Computed values

compound	theory	remark	result
amorphous Si25Te75	r2SCAN with HSE06's shift	a learned potential made the glass; this method failed a lab check: Tauc gap, between like materials	calculated Tauc gap 0.962 eV
amorphous Ge23Se77	r2SCAN with HSE06's shift	a learned potential made the glass; this method failed a lab check: Tauc gap, between like materials	calculated Tauc gap 1.75 eV
a-SiO2-Al2O3 (molar ratio 92.5:7.5)	r2SCAN with HSE06's shift	a learned potential made the glass	calculated Tauc gap 7.25 eV; refractive index at 633 nm 1.481
a-Al2O3-SiO2-Y2O3 (molar ratio 37.8:42.5:19.7)	r2SCAN with HSE06's shift	a learned potential made the glass	calculated Tauc gap 6.15 eV; refractive index at 633 nm 1.703
a-Al2O3-Y2O3-SiO2-B2O3 (molar ratio 35:20.8:33.3:10.8)	r2SCAN with HSE06's shift	a learned potential made the glass	calculated Tauc gap 6.23 eV; refractive index at 633 nm 1.695
a-HfO2-La2O3-Ta2O5 (molar ratio 94.7:2.6:2.6)	r2SCAN with HSE06's shift	a learned potential made the glass	calculated Tauc gap 5.32 eV; refractive index at 633 nm 2.069
amorphous Si65Y35 oxynitride with 30% N	r2SCAN with HSE06's shift	a learned potential made the glass	calculated Tauc gap 4.72 eV; refractive index at 633 nm 1.854
a-TiO2-Bi2O3-La2O3 (molar ratio 75.8:13.7:10.6)	r2SCAN with HSE06's shift	a learned potential made the glass	calculated Tauc gap 3.74 eV; refractive index at 633 nm 2.361
a-Se68Ge32	r2SCAN with HSE06's shift	a learned potential made the glass; this method failed a lab check: Tauc gap, between like materials	calculated Tauc gap 1.36 eV
amorphous Ti47La33Hf20 oxide	r2SCAN with HSE06's shift	a learned potential made the glass	calculated Tauc gap 4.52 eV; refractive index at 633 nm 2.157
a-In2O3-ZnO-GeO2-WO3 (molar ratio 18.3:30.8:27.2:23.7)	r2SCAN with HSE06's shift	a learned potential made the glass	calculated Tauc gap 3.73 eV; refractive index at 633 nm 1.975
a-SiO2-B2O3-Al2O3 (molar ratio 66.7:30:3.3)	r2SCAN with HSE06's shift	a learned potential made the glass	calculated Tauc gap 8.05 eV; refractive index at 633 nm 1.479
a-La2O3-HfO2 (molar ratio 83.5:16.5)	r2SCAN with HSE06's shift	a learned potential made the glass	calculated Tauc gap 4.97 eV; refractive index at 633 nm 2.091
amorphous Ge35Ga20Sb15Te30	r2SCAN with HSE06's shift	a learned potential made the glass; this method failed a lab check: Tauc gap, between like materials	calculated Tauc gap 0.459 eV
amorphous Ta79Pb21 oxide	r2SCAN with HSE06's shift	a learned potential made the glass	calculated Tauc gap 4.38 eV; refractive index at 633 nm 2.170
a-Ge25Se75	r2SCAN with HSE06's shift	a learned potential made the glass; this method failed a lab check: Tauc gap, between like materials	calculated Tauc gap 1.70 eV
a-Te50As34Se16	r2SCAN with HSE06's shift	a learned potential made the glass; this method failed a lab check: Tauc gap, between like materials	calculated Tauc gap 0.801 eV
a-Ga2O3-SiO2-GeO2 (molar ratio 33.3:40:26.7)	r2SCAN with HSE06's shift	a learned potential made the glass	calculated Tauc gap 4.30 eV; refractive index at 633 nm 1.694
a-SiO2-ZnO (molar ratio 64:36)	r2SCAN with HSE06's shift	a learned potential made the glass	calculated Tauc gap 4.60 eV; refractive index at 633 nm 1.597
a-Se50Sb20Te16Ge14	r2SCAN with HSE06's shift	a learned potential made the glass; this method failed a lab check: Tauc gap, between like materials	calculated Tauc gap 1.30 eV
a-As50Te39Ge11	r2SCAN with HSE06's shift	a learned potential made the glass; this method failed a lab check: Tauc gap, between like materials	calculated Tauc gap 0.755 eV
amorphous Ti56Nb30Bi14 oxide	r2SCAN with HSE06's shift	a learned potential made the glass	calculated Tauc gap 3.86 eV; refractive index at 633 nm 2.377
a-Si0.7Ca0.3O0.7N0.67	r2SCAN with HSE06's shift	a learned potential made the glass	calculated Tauc gap 5.04 eV; refractive index at 633 nm 1.815
amorphous Zr62Ti38 oxide	r2SCAN with HSE06's shift	a learned potential made the glass	calculated Tauc gap 4.30 eV; refractive index at 633 nm 2.278